Computed values

- a-InGaZnO₄ obtained at a quenching rate of 270 K ps⁻¹, Zn atom (bonded to 4 O at 1.94 to 2.02 Å), defect-free, quenched sample 6: r2SCAN with semicore states (remark: such values missed their lab check; a learned potential made the glass; the sign means little, as η is near 1) ⁶⁷Zn quadrupole coupling C_Q (eQV_zz/h) -18.5 MHz